Simulation summary

Within Meep, on r2SCAN with the gap of VASP's r2SCAN, TiNb3O6 in P6322 (gap: own, wavelength: 365, period: 100, width: 30, height: 150) is found to have a 365 nm extinction ratio as a wire-grid polarizer of 19.4 dB and an optical transmission through the wire-grid polarizer (WGP) at 365 nm of 69 %.
Within Meep, on r2SCAN, Ga8As7N in F-43m, cubic is found to have a 365 nm extinction ratio as a wire-grid polarizer of 25.2 dB and an optical transmission through the wire-grid polarizer (WGP) at 365 nm of 65 %.
2H-tantalum(IV) sulfide in P63/mmc, hexagonal was studied in Meep, on r2SCAN+rVV10, where its 365 nm extinction ratio as a wire-grid polarizer equals 17.2 dB and its optical transmission through the wire-grid polarizer (WGP) at 365 nm equals 73 %.
W4NiP5 in P63/mmc, hexagonal was studied in Meep, on r2SCAN, where its 365 nm extinction ratio as a wire-grid polarizer equals 34.1 dB and its optical transmission through the wire-grid polarizer (WGP) at 365 nm equals 64 %.